First-principles data

| formula | space group | system | method | remark | result |
|---|---|---|---|---|---|
| Mn2ZnAl | P4/mmm | (110) surface, 7.7 Å film | DFT-PBE | - | mean nearest-neighbor separation 2.608 Å; geometric slab thickness excluding atomic radii 6.022 Å; minimum nearest-neighbour distance 2.588 Å |
| CdCaI4 | P2/m, no. 10 | - | PBE+D3(BJ) | - | effective mass of electrons 0.62 m_e |
| Ga2AlInO6 | Cm | - | DFT-PBE | - | average nearest-neighbor distance around Al (CN = 4) 1.808 Å; average nearest-neighbor distance around In (CN = 4) 2.151 Å |
| AlNbTiC | P-3m1, no. 164 | vanadium replacing niobium, 12.5% V | DFT-PBEsol | - | density of electronic states g(E) within roughly 0.4 eV on either side of the Fermi level 0.357 states/eV per atom |
| TaHfN2(11-20) surface | P-6m2, no. 187 | 4.5 Å film | DFT (LDA) | - | γ_surf 2.95 J/m² |
| Al2YGe2 | P-3m1, no. 164 | - | revTPSS | - | density of electronic states g(E) within roughly 0.4 eV on either side of the Fermi level 0.305 states/eV per atom |
| NiLaBN(001) surface | P4/nmm, no. 129 | 14.7 Å film | DFT-PBEsol | - | mean nearest-neighbor separation 1.895 Å; geometric slab thickness excluding atomic radii 12.38 Å; minimum nearest-neighbour distance 1.442 Å |
| ordered Ta1.5Nb0.5O5 | Amm2, no. 38 | hydrogen replacing oxygen (site 3 of 6), 1 in 20 | DFT-PBEsol | doubtful | net spin magnetisation per cell 0.082 μ_B; maximum local spin moment 0.012 μ_B |
| Ga3PAsSb | P3m1, no. 156 | - | revPBE | - | density of electronic states g(E) within roughly 0.4 eV on either side of the Fermi level 0.035 states/eV per atom |
| η2-CuAl | - | - | DFT (LDA) | - | density of electronic states g(E) within roughly 0.4 eV on either side of the Fermi level 0.191 states/eV per atom |
| L11 CuNi(11-20) surface | - | 3.7 Å film | EAM (force field) | - | γ_surf 2.88 J/m² |
| Sb2STe2 | R3m, no. 160 | - | PBE+D3(BJ) | - | Hill shear modulus 25.28 GPa; VRH Young's modulus 63.04 GPa; elastic tensor component C11 85.47 GPa; elastic tensor component C12 26.43 GPa |
| SnAg2BaSe4(001) surface | I222, no. 23 | 8.6 Å film | DFT-PBEsol | - | conduction band minimum below the vacuum level 4.33 eV |
| MgCdZn2O4 | Pm | neutral Mg vacancy, 32-atom cell | DFT-PBEsol | - | average outward displacement of the defect's nearest neighbors 0.418 Å; maximum change in position of a host atom 0.838 Å |
| Li2AuCd | Fm-3m | Hg substituting for Au, 25% Hg | DFT (LDA) | doubtful | density of electronic states g(E) within roughly 0.4 eV on either side of the Fermi level 0.335 states/eV per atom |
| NbCrS4 | P-6m2, no. 187 | cobalt replacing chromium, 1 in 4 | rVV10 | - | a-axis length 3.287 Å; c 11.94 Å; mean dopant-site bond length (CN = 6) 2.333 Å |